cubic W (Im-3m), W vacancy at the 1/2⟨111⟩ 71° mixed dislocation, 1/2⟨111⟩(110) slip system, dislocation line along ⟨111⟩, one defect every 8.2 Å along the dislocation by RPBE on PBEsol geometries (remark: the same calculation in r2SCAN missed its lab check) => defect–dislocation binding energy, positive for attraction 1.93 eV